Relaxed structures from a DFT study of Na on Al's site in InAl7N8 (Cm)

They can include metastable forms and reference structures, such as a clean host or a free molecule. Learned potentials proposed many of the starting structures, and made any amorphous part.

A periodic cell (Al27In4N32Na, charge +4, atomic moments summing to 1.3 μB), relaxed in r2SCAN with forces of up to 0.29 eV/Å left:
64
Lattice="-5.0701 6.3149 5.4776 5.0701 6.3149 -5.4776 -5.1002 6.3149 -5.4806" pbc="T T T"
Al 0.057 11.033 -8.192
Na -2.194 12.995 -7.542
N -0.746 9.505 -7.431
N -0.078 12.641 -7.262
Al -2.546 9.248 -7.131
N -3.371 11.631 -6.257
Al -0.026 6.328 -5.456
N 1.924 6.344 -5.476
In -5.042 6.357 -5.489
In 0.016 9.498 -5.468
N 2.11 9.532 -5.478
Al -5.095 15.813 -5.456
N -3.159 15.802 -5.483
N -3.182 9.289 -5.37
Al -5.13 9.414 -5.398
Al 2.539 7.949 -4.614
Al -2.505 7.794 -4.484
N -0.654 7.79 -4.503
N -5.702 10.924 -4.464
N -0.732 11.195 -4.479
N -5.785 7.974 -4.42
Al -2.518 10.76 -4.428
N -5.703 14.377 -4.443
N -5.738 17.289 -4.446
Al -2.464 14.555 -4.329
N 1.717 8.225 -2.909
N -3.08 4.667 -2.76
Al -0.401 4.785 -2.687
Al -0.157 7.941 -2.736
Al -4.99 7.953 -2.729
N -3.119 7.973 -2.73
N -3.188 11.05 -2.721
Al -5.095 11.051 -2.711
Al -0.03 11.104 -2.717
Al -5.1 14.24 -2.699
N -3.192 14.257 -2.683
N -0.836 6.394 -1.972
N -5.802 9.473 -1.966
Al -2.587 12.654 -1.881
N -0.718 12.653 -1.946
N -0.575 3.149 -1.787
Al -2.504 3.174 -1.778
N 1.598 4.767 -1.844
Al -2.826 6.347 -1.799
Al -2.493 9.471 -1.832
N -0.604 9.534 -1.793
Al -7.671 9.592 -1.839
Al -7.569 12.629 -1.838
N -5.655 12.644 -1.826
In -0.28 6.356 -0.012
In -5.058 9.466 -0.026
N -2.962 9.472 0.004
N -8.025 12.605 -0.016
Al -5.012 6.318 0.069
N -3.058 6.346 0.127
Al -2.376 11.088 0.553
Al -7.588 11.081 0.916
Al -2.514 4.743 0.991
N -5.782 7.774 1.005
Al -2.505 7.942 1.001
N -5.695 11.157 0.997
N -3.185 4.806 2.756
Al -5.077 7.873 2.768
N -3.175 7.893 2.772

A periodic cell (Al27In4N32Na, net moment 2 μB), relaxed in HSE06 with forces of up to 0.14 eV/Å left:
64
Lattice="-5.0701 6.3149 5.4776 5.0701 6.3149 -5.4776 -5.1002 6.3149 -5.4806" pbc="T T T"
Al 0.009 11.047 -8.193
N -0.727 9.487 -7.433
Al -2.595 9.4 -7.277
Na -2.535 12.625 -7.287
N -0.294 12.626 -7.262
Al -2.64 15.796 -7.342
N -3.003 6.323 -5.486
Al -0.033 6.328 -5.451
N 1.919 6.321 -5.454
In 5.062 6.322 -5.481
N -3.171 9.486 -5.457
In 0.021 9.479 -5.485
N 2.118 9.508 -5.499
N -3.165 15.79 -5.461
Al -5.13 9.475 -5.444
Al -5.113 15.798 -5.449
N -3.107 12.628 -5.093
N -0.699 7.795 -4.512
Al -2.556 7.891 -4.541
Al 2.527 7.932 -4.522
N -5.751 8.008 -4.469
N -5.741 10.947 -4.472
N -0.659 11.158 -4.465
N -5.739 14.332 -4.469
Al -2.531 14.287 -4.452
N -5.751 17.265 -4.459
Al -2.524 10.98 -4.439
N 1.755 4.467 -2.889
N 1.783 8.089 -2.853
N -3.143 4.691 -2.758
Al -0.144 4.736 -2.758
Al -0.039 7.921 -2.767
Al -5.087 7.907 -2.72
N -3.162 7.945 -2.744
Al -5.11 11.038 -2.724
N -3.198 11.021 -2.672
Al -0.012 11.071 -2.715
Al -5.102 14.235 -2.723
N -3.191 14.248 -2.675
N -0.735 6.33 -1.997
N -5.809 9.475 -1.971
N -0.726 12.631 -1.958
N -0.591 3.14 -1.817
Al -2.497 3.175 -1.822
Al -2.695 6.319 -1.84
Al -2.499 9.464 -1.822
N -0.605 9.496 -1.801
Al -7.58 12.626 -1.825
N -5.662 12.641 -1.823
Al -2.612 12.634 -1.824
Al -5.04 6.313 0.046
In -0.071 6.326 -0.05
N -2.971 9.441 -0.009
In -5.074 9.463 -0.033
N -3.092 6.322 0.063
Al -2.516 11.034 0.865
Al -7.626 11.063 0.918
Al -2.522 4.736 0.969
N -5.732 7.788 1.009
Al -2.517 7.898 0.967
N -5.756 11.159 0.958
N -3.17 4.793 2.768
Al -5.087 7.869 2.758
N -3.172 7.86 2.764

A periodic cell (Al27In4N32Na, net moment 2 μB), relaxed in DD-RSH-CAM:
64
Lattice="-5.0701 6.3149 5.4776 5.0701 6.3149 -5.4776 -5.1002 6.3149 -5.4806" pbc="T T T"
Al 0.013 11.043 -8.192
N -0.726 9.486 -7.43
Al -2.592 9.397 -7.273
Na -2.539 12.622 -7.292
N -0.296 12.621 -7.26
Al -2.64 15.798 -7.346
N -3.001 6.323 -5.482
N -3.165 9.484 -5.452
In 0.023 9.478 -5.478
N 2.12 9.512 -5.498
N -3.167 15.786 -5.462
Al -0.035 6.323 -5.448
N 1.921 6.319 -5.449
Al -5.129 9.472 -5.436
Al -5.116 15.796 -5.442
N -3.108 12.628 -5.087
N -0.694 7.79 -4.508
Al -2.549 7.885 -4.533
Al 2.528 7.939 -4.519
N -5.751 8.008 -4.463
N -5.739 10.944 -4.466
N -0.658 11.161 -4.463
N -5.745 14.335 -4.46
N -5.752 17.265 -4.456
Al -2.52 10.979 -4.43
Al -2.529 14.289 -4.447
N 1.752 4.459 -2.891
N 1.785 8.091 -2.852
N -3.137 4.694 -2.752
Al -0.151 4.736 -2.758
Al -0.035 7.922 -2.764
Al -5.084 7.903 -2.717
N -3.159 7.944 -2.741
Al -5.108 11.03 -2.72
N -3.194 11.022 -2.666
Al -0.009 11.076 -2.713
Al -5.102 14.235 -2.72
N -3.193 14.245 -2.676
N -0.728 6.329 -1.994
N -5.808 9.47 -1.97
N -0.723 12.635 -1.957
N -0.594 3.146 -1.813
Al -2.5 3.168 -1.818
Al -2.691 6.324 -1.836
Al -2.497 9.46 -1.817
N -0.604 9.5 -1.798
Al -7.583 12.628 -1.822
N -5.664 12.637 -1.823
Al -2.607 12.638 -1.82
In -0.006 0.011 -0.001
Al -5.038 6.314 0.047
In -0.082 6.327 -0.037
N -2.974 9.446 -0.005
In -5.082 9.464 -0.029
N -3.086 6.322 0.067
Al -2.513 11.032 0.864
Al -7.628 11.06 0.917
Al -2.518 4.735 0.974
N -5.733 7.787 1.009
Al -2.52 7.903 0.971
N -5.761 11.158 0.963
N -3.169 4.797 2.771
Al -5.09 7.872 2.757
N -3.173 7.865 2.771
